Simulation summary

the reaction Ni(acac)2* + H* → Ni(acac)* + Hacac* on Si-terminated NiSi2(111), Hacac: acetylacetone (enol), acac: acetylacetonate; harmonic transition-state theory on RPBE//rev-vdW-DF2 (remark: the path may rise further; only an estimate, as no saddle converged); log10 of the forward rate constant in s⁻¹ (200 °C, per site at unit coverages) -4.3; log10 of the forward rate constant in s⁻¹ (300 °C, per site at unit coverages) -1.7; log10 of the forward rate constant in s⁻¹ (400 °C, per site at unit coverages) 0.1; log10 of the backward rate constant in s⁻¹ (300 °C, per site at unit coverages) -9.4
short-circuited Rh/BaTiO$_{3}$/Rh heterostructure (tetragonal P4mm film, all layers (001)-oriented), 16 cation planes thick, ending in TiO2 below and BaO above, fcc Rh strained to fit the film, abrupt single-domain model, polarized toward the top interface, planes counted from the interface that the polarization points away from; r2SCAN+rVV10 (remark: not checked against measurements); density of states at the Fermi level in cation plane 1 0.16 per eV per cation; density of states at the Fermi level in cation plane 2 0.0064 per eV per cation; density of states at the Fermi level in cation plane 3 0.0069 per eV per cation; density of states at the Fermi level in cation plane 4 0.00016 per eV per cation; density of states at the Fermi level in cation plane 5 0.00029 per eV per cation; density of states at the Fermi level in cation plane 6 4.7e-06 per eV per cation
aqueous cleavage of the Si-H bond of Si(OH)-H on an edge of a ten-atom cage cut from silicon and capped with H, as on a (100) face (a cluster model of silicon) by OH⁻, 3 further explicit waters, etchant at 1 mol/L, associative path; ωB97M-V/C-PCM//B3LYP-D4 (remark: this method missed its lab check); Gibbs energy barrier at 25 °C (largest rise from the reactants or any minimum reached first) 59.5 kJ/mol; log10 of the Eyring rate per bond in s⁻¹ (25 °C, 1 mol/L of etchant) 2.4
SiCl$_{2}$ on Ni(111); optB88-vdW//rev-vdW-DF2 (remark: the same calculation in rev-vdW-DF2 missed its lab check on binding energies); harmonic free energy of adsorption at 10 Pa (200 °C) -1.53 eV; harmonic free energy of adsorption at 10 Pa (300 °C) -1.29 eV; harmonic free energy of adsorption at 10 Pa (400 °C) -1.04 eV